{"formula": "KGeP", "sg": "P3m1", "xc": "DFT-LDA", "remark": "without LO-TO splitting", "top zone-centre optical mode [cm^-1]": 355}